DFT results

crystal, symmetry, theory, lattice constant a [Å], lattice constant c [Å], density [g/cm³], mean distance to the nearest neighbour [Å]
BeCdSSe, P3m1, DFT-PBEsol, 3.798, 6.580, 4.697, 2.284